the reaction BHCl2* → BCl2* + H* on Ru(0001) by rev-vdW-DF2 => B-H distance in the transition state (breaking bond) 2.01 Å, magnitude of the transition state's imaginary frequency (rigid slab) 355 cm-1, net Bader charge on the adsorbate in the transition state -0.41 e, zero-point correction to the forward barrier -0.09 eV
decomposition of surface-bound BHN(CH3)2 to surface-bound BN(CH3)2 and hydrogen adatom on Mo(111) by rev-vdW-DF2 => B-H distance in the transition state (breaking bond) 1.71 Å, magnitude of the transition state's imaginary frequency (rigid slab) 613 cm-1, net Bader charge on the adsorbate in the transition state -0.84 e, zero-point correction to the forward barrier -0.10 eV